First-principles data

crystal; symmetry; case; method; remark; result; observed
La₂B₃Br; P6̄m2, No. 187; r2SCAN structure; LAK + Boltzmann transport with a constant mean free path; "the same calculation in r2SCAN missed its lab check; the mean Hall coefficient's sign depends on the scattering that is assumed"; "ordinary weak-field Hall coefficient at 295 K (negative if electron-like) (field along a) -10.4 ×10⁻¹⁰ m³/C; ordinary weak-field Hall coefficient at 295 K (negative if electron-like) (field along c) 1.07 ×10⁻¹⁰ m³/C; ordinary weak-field Hall coefficient at 295 K (negative if electron-like) (averaged over directions) -6.57 ×10⁻¹⁰ m³/C"; -
Lu-substituted polar orthorhombic Hf₀.₅Zr₀.₅O₂ with Lu on 6.25% of cation sites and 1.56% of the O sites vacant to compensate it; -; (111) film at -2% biaxial strain, one quasi-random Hf15Zr15Lu2O63 cell, single domain, axis 1 the long one and 3 along the polarization as counted from fluorite; DFT (PBEsol); not checked against measurements; "elastic constant C44 82 GPa; elastic constant C55 85 GPa; elastic constant C66 120 GPa"; -
bare r-SnO₂(110) (r = rutile); -; ligand transfer O* + CCl4 → O-CCl3* + Cl*, which hands Cl to a top Sn atom (originally bonded to 5 O), 1.29 nm² cell; r²SCAN+rVV10; "not checked against measurements; sensitive to the slab's thickness"; "adsorption energy before reaction (negative if bound) -0.94 eV; reaction energy (from the separated reactants to the product, at the best site found) -2.59 eV"; -
O⁻ formation from gaseous SO(OH) by electron-induced ion-pair dissociation, leaving S(OH)⁺; -; -; B2GP-PLYP-D3(BJ)//ωB97X-D3(BJ); not checked against measurements; thermochemical threshold energy at 0 K 12.85 eV; -
Ga(NEt2)3 adsorbed on α-cristobalite SiO2(101) with 4.9 single silanols per nm²; -; coverage 0.61 per nm², reacted: GaC12H31N3 (with H from the surface, on O); rev-vdW-DF2//r²SCAN+rVV10; "the same calculation in r2SCAN+rVV10 missed its lab check; counts from the monomer, though the vapour can be largely dimers; other products may be lower"; reactive adsorption energy from the gas (negative if exothermic) -2.45 eV; -
low-density amorphous InGaZnO₄ (5.53 g/cm³); -; "O atom (bonded to 2 In, 1 Ga and 1 Zn; 3.31 Å from the defect) at an O vacancy (charge +2; the missing O was bonded to 1 In, 1 Ga and 2 Zn; nearest metals Ga at 2.4 Å, In at 2.5 Å, Zn at 2.5 Å, Zn at 2.8 Å and Ga at 3.2 Å)"; r2SCAN meta-GGA; "such values missed their lab check; a learned potential made the glass"; "quadrupole coupling C_Q of ¹⁷O 2.87 MHz; field-gradient asymmetry η 0.76"; -
ordered Hf₀.₅Zr₀.₅O₂; Pc, No. 7; titanium substitutional on hafnium (Ti_Hf), polar orthorhombic phase, Hf and Zr in alternate (001) planes, charge -2, spin 1, about C1 symmetry, nucleus: Zr with 7 O at 2.05 to 2.34 Å, 3.38 Å from the atom with the most spin; r²SCAN on HSE06 geometries; not checked against measurements; quadrupole coupling eQVzz/h of ⁹¹Zr 18.6 MHz; -
non-crystalline In–Ga–Zn oxide with [In]:[Ga]:[Zn] = 2:1:2; -; 91 O atoms, defect-free, quenched sample 1; r2SCAN meta-GGA; "not checked against measurements; a learned potential made the glass"; "mean initial-state O 1s binding-energy shift (of the 4 bonded to 3 In, relative to the mean of all) -0.10 eV; mean initial-state O 1s binding-energy shift (of the 8 bonded to 3 In and 1 Zn, relative to the mean of all) -0.04 eV; mean initial-state O 1s binding-energy shift (of the 11 bonded to 1 In, 1 Ga and 1 Zn, relative to the mean of all) -0.05 eV; mean initial-state O 1s binding-energy shift (of the 6 bonded to 1 In, 1 Ga and 2 Zn, relative to the mean of all) 0.02 eV; mean initial-state O 1s binding-energy shift (of the 6 bonded to 1 In and 3 Zn, relative to the mean of all) 0.03 eV"; -
the aqueous cleavage of the Ge-H bond of GeH(GeH3)2-H (a cluster model of germanium) by HF; -; 1 further explicit water, etchant at 1 mol/L, direct path with no adduct; LC-ωPBE-D3(BJ)/SMD//B3LYP-D4; "this method missed its lab check; the change with temperature is unreliable; ωB97M-V's barriers for Ge and SiGe are far above those from measured etch rates"; log10 of the Eyring rate per bond in s⁻¹ (80 °C, 1 mol/L of etchant) -12.9; -
ZnO; -; zinc vacancy complexed with a magnesium substitutional on zinc (V_Zn–Mg_Zn), charge 0, spin 1, about C1 symmetry, nucleus: Zn with 4 O at 1.94 to 2.01 Å, 5.31 Å from the atom with the most spin; DD-PBE0 on HSE06 geometries; -; "quadrupole coupling eQVzz/h of ⁶⁷Zn 17.2 MHz; net spin on the atom (in its Voronoi cell) 0.005 electrons"; -
surface decomposition of CH₃N* to CH₂N* + H* on the Si termination of tetragonal-phase WSi₂(112); -; -; harmonic transition-state theory on RPBE//rev-vdW-DF2; the surface itself rearranges; "log10 of the forward rate constant in s⁻¹ (200 °C) 0.5; log10 of the forward rate constant in s⁻¹ (300 °C) 2.8; log10 of the forward rate constant in s⁻¹ (400 °C) 4.3; log10 of the backward rate constant in s⁻¹ (300 °C, per site at unit coverages) 2.1"; -
the aqueous cleavage of the Al-N bond of Al(OH)2(H2O)-NHAl(OH)2(H2O) (a cluster model of AlN) by OH⁻; -; 3 further explicit waters, etchant at 1 mol/L, hydrolysis; ωB97M-V/C-PCM//B3LYP-D4; "this method missed its lab check; the change with temperature is unreliable; the metal has fewer neighbors than in many solids, so may react far more easily than its film; the metal may hold too few waters; ωB97M-V's barriers on metals are below measured ones; forms with a further bridge, which can be much lower, were left out"; log10 of the Eyring rate per bond in s⁻¹ (80 °C, 1 mol/L of etchant) 7.0; -
bare Cu(111) surface; -; ordered monolayer of the thiol C12H23F3S (R-SH → RS* + ½ H2, R = 12,12,12-trifluorododecyl), 3.04 molecules per nm², 1 per cell; rev-vdW-DF2; without the metal adatoms that real thiolates bind; "number of gauche bonds in the tails 0 per cell; mean number of bonds to the surface 3 per molecule; mean bond length from the molecule's S to the surface's Cu 2.48 Å"; -
Si; -; hafnium interstitial defect (Hfᵢ), in its lowest form at each charge; HSE06 hybrid DFT; the spin is unsure; "transition level above valence band (+1/0) 0.87 eV; pressure coefficient of the transition level's height above the valence band (+1/0) -17 meV/GPa; pressure coefficient of the transition level's depth below the conduction band (+1/0) -1 meV/GPa"; Si (Fd-3m): defect level below the conduction band 0.4 eV (single crystal, for Hf, donor, interstitial, DLTS)
wz-GaN with a cation-site Sc concentration of 25%; -; (0001) film at -1% biaxial strain, one quasi-random Ga36Sc12N48 cell; r²SCAN+rVV10; -; "density 5.427 g/cm³; effective polar phonon frequency (perpendicular to c) 554 cm-1; effective polar phonon frequency (along c) 499 cm-1"; -
otherwise H-terminated Ge(110); -; loss peak (mostly the Ge-H stretch of GeH bonded to three Ge) in the infrared difference spectrum (after less before, reacting groups only, field normal to the surface, 20 cm-1 line width) of the step SiH4(g) → SiH3* + H* (at two bonded surface atoms (bare Ge and bare Ge)), 1.4 nm² cell; r²SCAN+rVV10; the product may have lower forms; harmonic wavenumber 2018 cm-1; -
unimolecular decomposition AsH₂Cl⁻ → H⁻ + AsHCl in vacuum; -; -; ωB97M-V//ωB97X-D3(BJ); not checked against measurements; dissociation energy at 0 K 3.02 eV; -
two-atom system of uncharged Mn and Sr in free space; -; lowest electronic state found, head-on collision, by centre-of-mass energy; scalar-relativistic ωB97M-V; not checked against measurements; "distance of closest approach (at 1000 eV) 0.579 Å; distance of closest approach (at 3000 eV) 0.3995 Å"; -
α-Al₂O₃(0001) (initially bare) at a coverage of 15.3 HCl/nm²; -; 1.37 nm² cell; r²SCAN+rVV10; "a rebuilt layer, which a real surface needn't reach; from a provisional projection"; "mean ICOHP of the intact back bonds to Al before the modification (surface O bonded to 1 H of the added atoms) -5.10 eV; mean ICOHP of the intact back bonds to Al after the modification (surface O bonded to 1 H of the added atoms) -4.67 eV"; -
gas-phase dissociative electron attachment e⁻ + SiF2(NHMe) → SiF2 + NHMe⁻; -; -; r²SCAN-D4//ωB97X-D3(BJ); not checked against measurements; thermochemical threshold energy at 0 K 2.17 eV; -
the gas-phase dissociation Et2O → OEt + C2H5; -; parent molecule: diethyl ether; CCSD(T)//ωB97X-D3(BJ); "not checked against measurements; a structure keeps a stray imaginary mode"; bond dissociation energy at 0 K 3.62 eV; -
the aqueous half-reaction [Mn(NH3)(H2O)5]³⁺ + H2O + e⁻ ⇌ [Mn(NH3)(H2O)6]²⁺; -; -; ωB97M-V/SMD//B3LYP-D4 with no outer waters and a literature proton hydration energy; "this method missed its lab check; the method's mean absolute error on like measurements is 0.49 V"; standard reduction potential vs SHE 1.97 V; -
Ni vacancy on the Al-terminated (111) surface of CsCl-type NiAl; -; ideal cut, lowest-energy termination; RPBE; "not checked against measurements; this ideal face wouldn't be stable in equilibrium"; effective formation energy (against the bulk, stoichiometric crystal at 300 °C) 1.03 eV; -
GaN; P6₃mc, No. 186; interstitial Na atom at the (112̄0) PSF, with a shift of 1/2[1-101], charge +1; PBEsol on r²SCAN geometries; not checked against measurements; segregation energy (on the lowest site in the fault, negative if bound) -2.524 eV; -